HfF4(100) plus one HfF4 unit, reaction Hf(CH3)* + F* + CH4(g) → Hf(CH3)2* + HF(g) at the added Hf atom (originally bonded to 6 F), 1.52 nm^2 surface supercell
functional: HSE06-D3(BJ)//r²SCAN+rVV10
remark: not checked against measurements
energy change on ligand uptake: 2.46 eV

fluorinated monoclinic ZrO2(-111) surface at a F coverage of 18.0 nm⁻², reaction Zr* + F* + Sn(acac)2(g) → Zr(acac)* + SnF(acac)(g) at a top Zr atom (originally bonded to already come out onto the surface, 6.4 Å from its site, and has 6 F), after surface restructuring, in a cell of 1.33 nm²
functional: HSE06-D3(BJ)//r²SCAN+rVV10
remark: not checked against measurements; includes a rearrangement of the surface; the surface has many rebuilt forms, and lower ones may exist; the surface is metastable, as it has a lower form
energy change on ligand uptake: -1.25 eV

(010)-oriented YF3 surface, reaction Y* + F* + SiH4(g) → YH* + SiH3F(g) at a top Y atom (originally bonded to 8 F), 1.66 nm^2 surface supercell
functional: r²SCAN+rVV10
remark: not checked against measurements
energy change on ligand uptake: 1.34 eV

(111)-oriented SrF2 surface, reaction Sr* + F* + C2H6(g) → Sr(C2H5)* + HF(g) at a top Sr atom (originally bonded to 7 F), 1.29 nm^2 surface supercell
functional: ωB97M-V//r²SCAN+rVV10
remark: not checked against measurements
energy change on ligand uptake: 3.25 eV